We ran DFT-PBEsol on Ca2Tl3Al (Cm, no. 8) and found that its B_0 is 40 GPa. We ran DFT-PBEsol on K2LuGaO4 (P2/m, no. 10) and found that its B_0 is 102 GPa. When Hg3MoN4 (Pmn21) is calculated with PET-OMat-S (machine-learned potential), the B_0 is 95 GPa. When Zn2AlGa3O8 (R-3m, no. 166) is calculated with DFT-PBEsol, the B_0 is 190 GPa. When NbVB2 (Amm2, no. 38) is calculated with MACE-MPA-0 (machine-learned potential), the B_0 is 300 GPa. When VMn2 (I4/mmm, no. 139) is calculated with DFT-PBEsol, the B_0 is 275 GPa. When Na4Be4AsP3 (Imm2, no. 44) is calculated with PET-MAD-S 1.6+D3(BJ) (machine-learned potential), the B_0 is 56 GPa. When Au2Al2S2TeSe (P1, no. 1) is calculated with DFT-PBEsol, the B_0 is 26 GPa. We ran DFT-PBEsol on Sr3Ca3SiS8 (R-3m, no. 166) and found that its B_0 is 54 GPa. We ran PET-OMAD-S (machine-learned potential) on Rb4Pt2S2TeSe (Cm, no. 8) and found that its B_0 is 30 GPa. We ran DFT-PBEsol on Ni7PdSi4 (I-42m, no. 121) and found that its B_0 is 186 GPa. When SrLaAg2As2 (P-3m1) is calculated with PET-OMat-S (machine-learned potential), the B_0 is 55 GPa. We ran DFT-PBEsol on Nb2Cr (I4/mcm, no. 140) and found that its B_0 is 189 GPa. We ran rev-vdW-DF2 on PtPd2In (P4/mmm, no. 123) and found that its B_0 is 173 GPa. When ScB2 (P6/mmm, no. 191) (on the lattice of AlB2) is calculated with DFT-PBEsol, the B_0 is 337 GPa. When Ag2Al2Se3Te (C2, no. 5) is calculated with PET-OMAD-S (machine-learned potential), the B_0 is 55 GPa. We ran PET-OMat-S (machine-learned potential) on TaW2ReP4 (P-6m2, no. 187) and found that its B_0 is 223 GPa. We ran DFT-PBEsol on Ca2PtAuP2 (P-6m2, no. 187) and found that its B_0 is 89 GPa. We ran PET-OMat-S (machine-learned potential) on In2AlP2As (P-3m1) and found that its B_0 is 74 GPa. We ran PET-OMAD-S (machine-learned potential) on Ca2Pd2In (Immm, no. 71) and found that its B_0 is 66 GPa. We ran DFT-PBEsol on PtAuIn2 (P-3m1, no. 164) and found that its B_0 is 109 GPa. We ran PET-OMAD-S (machine-learned potential) on CaGa2O4 (Fd-3m, no. 227) and found that its B_0 is 155 GPa. We ran MACE-MPA-0 (machine-learned potential) on Ba2IrZnO6 (Fm-3m) (remark: not the ground state) and found that its B_0 is 114 GPa. When Ta3VPt4 (I4/mmm) is calculated with DFT-PBEsol, the B_0 is 270 GPa.